Calculations on carbon diselenide (#136) (+1.5% shear strain between [110] and [001]) with rVV10 (remark: doubtful) yield a hole mass (harmonic mean over directions) of 0.951 m_e.
With r2SCAN+D3(BJ), we obtain for tin disulfide (#166) (at 2 GPa) a volume of 21.7 Å³/atom.
Calculations on Zn4Pd6SnPb (#12) with DFT-r2SCAN yield a mean distance from the Zn site to its 14 nearest neighbours of 2.894 Å.
With PET-OMat-S (machine-learned potential), we obtain for PtPdV6Si4 (#6) a volume of 13.6 Å³/atom.
With DFT (LDA), we obtain for PdSn4 (#68) (+3% biaxial strain in the (001) plane) (remark: doubtful) a density of states within about 0.2 eV of the Fermi level of 0.384 states/eV per atom.
Calculations on Ti4Co3IrAs4 (#215) with DFT-r2SCAN yield a median energy of the optical transitions of 3.389 eV.
Calculations on PtAlO4 (P-421m) with DFT-r2SCAN yield a volume of 9.9 Å³/atom.
Calculations on MgZn2S3 (#164) with DFT-PBEsol yield an elastic constant C33 of 167.8 GPa, an elastic constant C44 of 48.21 GPa, a Poisson's ratio (Hill average) of 0.265, a longitudinal speed of sound in a polycrystal of 6.134 km/s, a transverse speed of sound in a polycrystal of 3.467 km/s and an elastic Debye temperature of 452.4 K.
In the lab, ScN (cubic, Fm-3m) shows a density of 4.21 g/cm³ (theoretical (fully dense) density). Calculations on scandium nitride (#136) with DFT-r2SCAN yield a density of 3.280 g/cm³, a mean distance to the nearest neighbour of 2.098 Å, a lattice constant a of 5.767 Å, a lattice constant c of 3.590 Å and a mean distance from the Sc site to its 4 nearest neighbours of 2.107 Å.
With PET-OMat-S (machine-learned potential), we obtain for Al3NiRh (P3m1) a bulk modulus of 137 GPa.
With DFT (LDA), we obtain for Cu7In (#225) a formation energy of 0.04 eV/atom.
With DFT-HSE06, we obtain for WPt6Sn (P4/mmm) (remark: without LO-TO splitting) a highest zone-center phonon of 181 cm-1.
Calculations on LaSH (#187) (at 3 GPa) with evGW0@r2SCAN yield a calculated band gap of 3.66 eV.
Experimentally, unstrained ZnO (wurtzite, P63mc) has a band gap of 3.2 eV. With DFT-HSE06, we obtain for zinc oxide (#156) (+1.2% biaxial strain in the (0001) plane) a calculated smallest direct gap of 2.439 eV and a median energy of the optical transitions of 10.07 eV.
Calculations on C18H10Se2 (#14) with rVV10 yield a volume of 10.7 Å³/atom.
Calculations on Cr2Co (#227) (on the lattice of Cr2Ru) with PBEsol+SOC yield a density of states within about 0.2 eV of the Fermi level of 1.097 states/eV per atom, a largest spin moment on one atom of 0.776 μB and a largest orbital moment on one atom, in size of 0.028 μB.